Computed values

According to HSE06 on r2SCAN geometries, an O atom (bonded to 2 In and 1 Ga; 2.98 Å from the defect) at an O vacancy holding one H (charge +1; as H on metal; the missing O was bonded to 2 In and 2 Zn; nearest metals In at 2.2 Å, Zn at 2.3 Å, Zn at 3.2 Å, In at 3.3 Å and Ga at 3.5 Å) in a-InGaZnO4 (low density, 5.24 g/cc) (remark: such values missed their lab check; a learned potential made the glass; includes a lasting rearrangement of the glass) has a C_Q (e²qQ/h) of ¹⁷O of 5.71 MHz.